Calculations on orthorhombic KAgHgTeSe (space group Cmc21) with G0W0 with spin-orbit coupling yield a calculated band gap of 1.87 eV.